compound & space group & case & method & remark & result \\
\hline
tetragonal SnAlGa$_5$ & P4/mmm & $\mathrm{Cd_{Sn}}$ defect, 1 in every 4 substituted & DFT (LDA) & - & average DOS within approximately ±0.4 eV of the Fermi level 0.387 states/eV per atom \\
Fe4Rh5Zn & P4/mmm & - & DFT-PBEsol & - & E$_{form}$ -0.08 eV atom⁻¹ \\
ZrSnS4 & Pmc21 & sheet, 2 layers & HLE17 & - & electron affinity 7.52 eV \\
LiOH & P4/nmm & neutral H vacancy, 24-atom cell, from the pure elements & PBEsol+D3(BJ) & doubtful: it includes the strain energy of another functional's geometry & energy of formation 3.43 eV \\
monoclinic MoTi$_3$N$_2$(100) surface & C2/m & 12.7 Å thick & DFT-r2SCAN & - & average DOS within approximately ±0.2 eV of the Fermi level 0.585 states/eV per atom \\
orthorhombic InPd$_4$Y$_2$Ge$_3$ & C222 & - & r²SCAN+D3(BJ)-ATM & - & average DOS within approximately ±0.4 eV of the Fermi level 0.519 states/eV per atom \\
rock-salt aluminium nitride & - & $\mathrm{Cl_{N}}$ defect, Cl doping level: 6.25% & DFT-r2SCAN & doubtful: the moment doesn't fit the electron count, so bands are partly filled on this k-mesh & total magnetic moment per cell 1.188 Bohr magnetons; maximum spin magnetic moment on a single atom 0.170 Bohr magnetons \\
monoclinic TlRuOCl$_4$ & C2/m & two-dimensional crystal, 2 ML & r²SCAN+rVV10 & doubtful & cleaving energy 0.36 J m⁻² \\
hexagonal Al$_3$Ni$_2$CoHf$_3$ & P$\bar{6}$2m & - & DFT-PBEsol & - & E$_{form}$ -0.61 eV atom⁻¹ \\
Bi2GeO5 & Cm & As substituting for O (site 3 of 4), 1 in 20 & HISS & - & computed HOMO-LUMO gap 1.314 eV; total magnetic moment per cell 1 Bohr magnetons; maximum spin magnetic moment on a single atom 0.386 Bohr magnetons \\
CaZn3Ta4N4O8 & P-42m & - & DFT-HSE06 & - & computed band-gap energy 1.62 eV \\
orthorhombic ordered In$_{0.2}$Ga$_{0.8}$As$_{0.8}$Sb$_{0.2}$ & Imm2 & $\mathrm{Se_{Sb}}$ defect, 1 in every 5 substituted & DFT-HSE06 & doubtful & energy of substitution 0.06 eV \\
rhombohedral AuMn$_2$C(11$\bar{2}$0) surface & R$\bar{3}$m & 7.2 Å thick & DFT-HSE06 & - & average DOS within approximately ±0.2 eV of the Fermi level 0.301 states/eV per atom; spin polarization around the Fermi energy -1.73 %; maximum spin magnetic moment on a single atom 3.465 Bohr magnetons \\
Ba2Pd6BAs & R-3m & F substituting for B, 1 in 4 & r²SCAN+D3(BJ)-ATM & - & average DOS within approximately ±0.4 eV of the Fermi level 0.453 states/eV per atom \\
monoclinic Sn$_3$Mn$_2$O$_8$(110) surface & C2/m & 10.5 Å thick & DFT-HSE06 & - & electron affinity 4.71 eV \\
In2TlN3O6 & No. 5 & - & DFT-HSE06 & - & CBM effective mass 0.94 mₑ \\